Formula	Space group	Method	Remark	Mixing energy relative to Mn8Co and Cr8Co in the I4/mmm structure [meV/atom]
Mn7CrCo	Fmm2	r²SCAN	doubtful: the cell and its end members may not have kept one structure	24.09